Computed values

Formula & Case & Method & Remark & Result \\
\hline
diamond-cubic germanium & nearest-neighbor S$_{\mathrm{Ge}}$–Bi$_{\mathrm{Ge}}$ pair, exp. lattice, q = +1, C3v & HSE06 & - & average S–Ge bond length (3 bonds of the defect S, 64-site supercell, single k-point) 2.398 Å \\
silicon-I & nearest-neighbor Se$_{\mathrm{Si}}$–N$_{\mathrm{Si}}$ pair, charge 0, spin 1/2, about C3v symmetry, nucleus: Si with 4 Si at 2.36 Å, 5.88 Å from the atom with the most spin, mean of 6 alike & DD-PBE0 on HSE06 geometries & the cell is far too small for this state; sensitive to the k-mesh; the isotropic part lacks core polarization & ²⁹Si Fermi contact term -14.8 MHz; b(²⁹Si) (A∥ = a + 2b) -0.39 MHz \\
amorphous In-Ga-Zn oxide (In:Ga:Zn = 1:1:4) & O atom (bonded to 1 Ga and 3 Zn; 3.67 Å from the defect) at an O vacancy with one H 4.2 Å away (charge -1; as H on metal; the missing O was bonded to 1 In and 3 Zn; the metals nearest to the vacant site are Ga at 1.5 Å, In at 1.8 Å, Zn at 2.5 Å, Zn at 2.6 Å and Zn at 3.3 Å) & r2SCAN & not checked against measurements; a learned potential made the glass; metals trap two of the electrons, and in HSE06 such forms are almost never as stable as charge +1; without the cell's charged background, about 0.2 eV higher per unit of positive charge; with the core hole its sign may differ & O 1s XPS binding energy shift (initial-state approximation) referenced to the mean of all O sites in the defect-free film -0.84 eV; O 1s BE shift (initial state only, same atom, defective minus pristine) -0.45 eV \\
hydroxylated monoclinic ZrO2(-111), with 4.5 bridging OH per nm² & C atom (bonded to 3 H and S) of intact adsorbed MeSH, coverage 0.75 per nm² & r²SCAN on r²SCAN+rVV10 geometries & at best metastable, as a reacted form is lower & ground-state QTAIM charge of C -0.09 e; final-state partial charge on C from Bader analysis, including the charge of the core hole -1.13 e; adsorbate's uptake of Bader electrons in response to core ionisation (overstates the charge transfer) 0.15 \\
CH$_{3}$Br* on tetragonal MoSi$_{2}$(110) (Mo/Si termination) & - & optB88-vdW//rev-vdW-DF2 & the same calculation in rev-vdW-DF2 missed its lab check & energy of adsorption (negative = exothermic) -0.86 eV; ΔE$_{f}$ (vs. CH$_{4}$(g), HBr(g), H$_{2}$(g)) -0.13 eV \\
amorphous InZnO_x (In/Zn = 1/2) & O atom (bonded to 2 In and 2 Zn at 1.96 to 2.16 Å), no defects, quench #3 & r2SCAN & such values missed their lab check; a learned potential made the glass & C_Q (e²qQ/h) of ¹⁷O 1.79 MHz; EFG asymmetry parameter η 0.51 \\
gaseous GaH2(hmds) & name: (bis(trimethylsilyl)amido)dihydridogallium & G0W0@ωB97X-D3(BJ)//ωB97X-D3(BJ) & not checked against measurements & E$_{B}$ of occupied level 8 (numbered from the HOMO, degenerate levels grouped) 13.4 eV; E$_{B}$ of occupied level 9 (numbered from the HOMO, degenerate levels grouped) 13.7 eV; E$_{B}$ of occupied level 10 (numbered from the HOMO, degenerate levels grouped) 14.2 eV; E$_{B}$ of occupied level 11 (numbered from the HOMO, degenerate levels grouped) 14.5 eV; E$_{B}$ of occupied level 12 (numbered from the HOMO, degenerate levels grouped) 14.9 eV; E$_{B}$ of occupied level 13 (numbered from the HOMO, degenerate levels grouped) 15.8 eV \\
amorphous In-Ga oxide (In:Ga = 1:2) & O atom (bonded to 2 In and 1 Ga; 3.01 Å from the defect) at an O vacancy holding one H (charge -1; as H on metal; the missing O was bonded to 1 In and 2 Ga; nearest metals Ga at 1.6 Å, In at 1.7 Å, Ga at 2.1 Å, Ga at 3.2 Å and Ga at 3.8 Å) & LAK on r²SCAN geometries & such values missed their lab check; a learned potential made the glass; metals trap two of the electrons, and in HSE06 such forms are almost never as stable as charge +1 & C_Q (e²qQ/h) of ¹⁷O 5.15 MHz \\